NaAcS$_2$ (space group P6$_3$/mmc) | HSEsol | cell volume per atom 27.5 Å^3/atom